Relaxed structures from a DFT study of the gas-phase ligand exchange Pt(CH3)Cl(CO)2 + Al(CH3)3 → Pt(CH3)2(CO)2 + Al(CH3)2Cl

They can include metastable forms and fragments. Learned potentials proposed many of the starting structures.

The products' complex (1 Al, 6 C, 1 Cl, 12 H, 2 O and 1 Pt atoms, singlet), relaxed in ωB97X-D3(BJ):
23
pbc="F F F"
Pt -0.658 1.108 -0.512
C -0.013 0.176 -2.248
H -0.086 -0.917 -2.17
H 1.015 0.43 -2.54
H -0.693 0.505 -3.053
C 0.817 2.421 -0.733
O 1.663 3.138 -0.941
C -1.492 1.88 1.117
O -2.039 2.273 2.023
Cl 1.502 1.489 2.288
Al 0.937 -0.24 1.111
C -0.291 -1.419 2.061
H 0.25 -1.901 2.895
H -1.144 -0.879 2.504
H -0.694 -2.219 1.42
C 2.364 -0.833 -0.078
H 2.818 -0.003 -0.644
H 2.025 -1.591 -0.802
H 3.169 -1.286 0.527
C -2.148 -0.334 -0.531
H -2.736 -0.388 0.396
H -2.829 -0.076 -1.36
H -1.736 -1.332 -0.731

The reactants' complex (1 Al, 6 C, 1 Cl, 12 H, 2 O and 1 Pt atoms, singlet), relaxed in ωB97X-D3(BJ):
23
pbc="F F F"
Pt 0.523 1.915 -0.485
C 1.142 1.297 -2.359
H 1.608 0.311 -2.242
H 1.887 2.009 -2.749
H 0.312 1.217 -3.076
C -0.469 3.202 -1.411
O -1.064 3.969 -1.996
C 0.084 2.503 1.403
O -0.08 2.881 2.451
Cl 1.826 0.215 0.438
Al -0.129 -1.268 0.717
C -0.965 -1.172 -1.069
H -1.439 -0.198 -1.286
H -0.264 -1.391 -1.892
H -1.769 -1.928 -1.13
C -1.124 -0.347 2.159
H -0.485 0.014 2.983
H -1.823 -1.076 2.612
H -1.751 0.494 1.814
C 0.848 -2.902 1.203
H 0.151 -3.739 1.389
H 1.536 -3.231 0.405
H 1.445 -2.775 2.122
